Computed values

When HfCu3 (Pm-3m) is calculated with SevenNet-0 (machine-learned potential), the bulk modulus B_0 is 96 GPa.
When AuIn2 (Fm-3m) is calculated with PET-OMAD-S (machine-learned potential), the bulk modulus B_0 is 68 GPa.
We ran GGA-PBEsol on Ba2ZrPdO6 (Fm-3m) and found that its bulk modulus B_0 is 167 GPa.
When BaPtAl2 (R3m) is calculated with GGA-PBEsol, the bulk modulus B_0 is 62 GPa.
We ran HSE on MnCo2Pb (Fm-3m) (remark: doubtful) and found that its bulk modulus B_0 is 64 GPa.
When LaZr3 (P-6m2) is calculated with HSE, the bulk modulus B_0 is 68 GPa.
We ran GGA-PBEsol on gallium phosphate (C2221) and found that its bulk modulus B_0 is 17 GPa.
We ran rVV10 on CaZnAsCl (R-3m) and found that its bulk modulus B_0 is 36 GPa.
We ran GGA-PBEsol on Li6AsO5I (F-43m) and found that its bulk modulus B_0 is 57 GPa.
We ran GGA-PBEsol on Si10GeC (Cm) and found that its bulk modulus B_0 is 97 GPa.
We ran HISS on CuGePS (R3m) and found that its bulk modulus B_0 is 90 GPa.
We ran PET-MAD-S 1.6 (machine-learned potential) on HfIn2 (P4/mmm) and found that its bulk modulus B_0 is 75 GPa.